DFT (PBEsol) run on ordered Mg₀.₆Zn₀.₄O [R-3m], neutral Mg vacancy (site 2 of 2), 40-atom cell, chemical potentials of the pure elements finished: defect formation energy = 7.74 eV
DFT (PBE) run on VTiTa₂Si₈ [Cm] finished: computed energy band gap = 0.00 eV
PBE+D4 run on MgAl5, (010) film, about 7 Å thick ({110} on the underlying cubic axes) finished: mean density of states in a window of roughly ±0.2 eV centred on EF = 0.476 states/eV per atom
rev-vdW-DF2 run on ScAgP2S6 [P-31c], sheet, 1 layer finished: cleavage energy = 0.32 J/m2
DFT (PBE) run on PdHfSi [Pnma], neutral Si self-interstitial, 24-atom simulation cell finished: maximum host-atom displacement = 0.434 Å
DFT (PBE) run on FeTiB₂ [Pmn2₁] (remark: not the ground state) finished: mean density of states in a window of roughly ±0.2 eV centred on EF = 0.559 states/eV per atom, spin polarization near EF = 3.29 %, max. atomic spin moment ms = 1.364 μ_B
r2SCAN meta-GGA run on ordered Hf₀.₂₅Zr₀.₅Ti₀.₂₅O₂ [Pm], neutral Ti-on-Zr antisite defect (4-fold site), 24-atom cell, chemical potentials of the pure elements (remark: doubtful: it includes the strain energy of another functional's geometry) finished: defect formation energy = 1.49 eV
HSE06 hybrid DFT run on ordered W₀.₅Mo₀.₅O₃ [P4mm], neutral Mo-on-W antisite defect, 32-atom simulation cell finished: computed largest spacing between adjacent energy levels near the Fermi level = 1.089 eV, computed energy separation between the highest filled and lowest empty states = 1.089 eV
r2SCAN meta-GGA run on (1 0 0)-oriented Mo₂WTa₂ surface [C2/m], 19.4 Å slab (remark: doubtful: it includes the strain energy of another functional's geometry) finished: surface energy per unit area = 3.10 J/m2
DFT (PBE) run on Li2Mg [Cmcm], (100) surface, 7.3 Å film finished: computed energy band gap = 0.00 eV
r2SCAN meta-GGA run on Sn2GeSi5 [P-42m], neutral Si interstitial, 32-atom cell, from the pure elements finished: defect formation energy = 3.93 eV
HSE06@PBE run on (1 1 0)-oriented ordered Ga₀.₅Al₀.₅N surface [P4/mmm], 12.4 Å slab finished: VBM depth below vacuum = 5.11 eV
HSE06@PBE run on (1 1 0)-oriented GaP surface, 11.5 Å slab finished: computed energy band gap = 1.80 eV; vs observed: bulk GaP (F-43m): band gap 2.26 eV (approximate)
DFT (PBEsol) run on (1 0 1)-oriented NiRuSi₄ surface [P4/mmm], 9.5 Å slab finished: average nearest-neighbour interatomic distance = 2.329 Å, distance between the top and bottom atomic planes of the slab = 7.704 Å, shortest interatomic contact = 2.278 Å
MEAM (force field) run on (11-20)-oriented PdCo surface [R-3m], 4.0 Å slab finished: surface energy per unit area = 1.98 J/m2
SevenNet-l3i5+D3(BJ) (machine-learned potential) run on Sn₆Hf₂PS₁₅ [Cm], dopants on nearby sites finished: defect–defect interaction energy (negative if attractive) = -0.272 eV
r2SCAN meta-GGA run on Ni2Al5 [R-3m], (11-20) surface, 4.3 Å film (remark: doubtful: it includes the strain energy of another functional's geometry) finished: surface energy per unit area = 1.52 J/m2
HSE06@PBE run on (0 1 0)-oriented ordered In₀.₂₅Al₀.₇₅As surface [Cm], 8.2 Å slab finished: electron affinity (EA) = 3.86 eV
DFT (PBEsol) run on (1 1 0)-oriented TaAs surface [I4₁md], 7.3 Å slab finished: surface energy per unit area = 2.19 J/m2
DFT (PBEsol) run on Fe₂MoB₄ [Immm] finished: mean density of states in a window of roughly ±0.2 eV centred on EF = 0.536 states/eV per atom, spin polarization near EF = -62.78 %, max. atomic spin moment ms = 0.690 μ_B
rev-vdW-DF2 run on ordered InTe₀.₅Se₀.₅ [Pmn2₁], two-dimensional structure, 2 ML finished: computed lowest direct band-gap energy E_dir = 0.898 eV
DFT (PBEsol) run on (1 1 0)-oriented CuNiSi surface [F-43m], 3.8 Å slab finished: mean density of states in a window of roughly ±0.2 eV centred on EF = 0.678 states/eV per atom
DFT (PBEsol) run on Zr₄CN₃ [C2/m] finished: mean density of states in a window of roughly ±0.2 eV centred on EF = 0.290 states/eV per atom, Hill shear modulus = 169.4 GPa, polycrystalline Young's modulus (Hill) = 418.3 GPa, Hill-averaged Poisson ratio = 0.234, polycrystalline P-wave velocity = 8.219 km/s, aggregate shear-wave velocity VS = 4.841 km/s
DFT-LDA run on MoN [I4/mmm] finished: mean density of states in a window of roughly ±0.2 eV centred on EF = 0.448 states/eV per atom